r²SCAN run on MoNiAs [Pnma, orthorhombic] finished: total magnetic moment per atom = 0.28 μB per atom
r²SCAN+rVV10 run on Na2PtC2 [P-3m1, trigonal] finished: total magnetic moment per atom = 0.00 μB per atom
r²SCAN run on YCoNi [Imma, orthorhombic] finished: total magnetic moment per atom = 0.00 μB per atom
r²SCAN+rVV10 run on TlPb2Cl2F5 [R3m, rhombohedral] finished: total magnetic moment per atom = 0.00 μB per atom
r²SCAN run on ZnAl2Rh2O7 [R3m, rhombohedral] finished: total magnetic moment per atom = 0.00 μB per atom
rev-vdW-DF2 run on GaTeI [Pmn21, orthorhombic] finished: total magnetic moment per atom = 0.00 μB per atom
r²SCAN run on BiCl3 [Cmcm, orthorhombic] finished: total magnetic moment per atom = 0.00 μB per atom
r²SCAN run on La2MgO4 [I4/mmm] finished: total magnetic moment per atom = 0.00 μB per atom
r²SCAN+rVV10 run on ThOTe [P4/nmm, tetragonal] finished: total magnetic moment per atom = 0.00 μB per atom
r²SCAN run on Pd5TlP [P4/mmm, tetragonal] finished: total magnetic moment per atom = 0.00 μB per atom
r²SCAN run on TcCoAl4 [P6222, hexagonal] finished: total magnetic moment per atom = 0.00 μB per atom
r²SCAN+rVV10 run on CsSrCl3 [Pnma] finished: total magnetic moment per atom = 0.00 μB per atom
r²SCAN run on NaScB2O5 [P21/c] finished: total magnetic moment per atom = 0.00 μB per atom
r²SCAN+rVV10 run on RePd [P-6m2, hexagonal] finished: total magnetic moment per atom = 0.00 μB per atom
r²SCAN run on DyPtP [P-6m2, hexagonal] (remark: 4f moments left out) finished: total magnetic moment per atom = 0.00 μB per atom
r²SCAN run on Ra2FeNbO6 [I4/mmm, tetragonal] finished: total magnetic moment per atom = 0.00 μB per atom
r²SCAN+rVV10 run on KAc2Pd2Pt [Cmcm, orthorhombic] finished: total magnetic moment per atom = 0.00 μB per atom
r²SCAN+rVV10 run on Cd3O2Cl2 [P21/c, monoclinic] finished: total magnetic moment per atom = 0.00 μB per atom
r²SCAN run on Na4MgMo3O12 [Ia-3, cubic] finished: total magnetic moment per atom = 0.00 μB per atom
r²SCAN+rVV10 run on BSe [R3m, rhombohedral] finished: total magnetic moment per atom = 0.00 μB per atom
r²SCAN+U run on Na3MoO4Br [P4/nmm, tetragonal] finished: total magnetic moment per atom = 0.00 μB per atom
r²SCAN+rVV10 run on AuBO3 [R-3, rhombohedral] finished: total magnetic moment per atom = 0.00 μB per atom
vdW-DF3-opt2 run on Ac2BiI2 [P-3m1] finished: total magnetic moment per atom = 0.00 μB per atom
r²SCAN run on Ba3Y4O9 [R3, rhombohedral] finished: total magnetic moment per atom = 0.00 μB per atom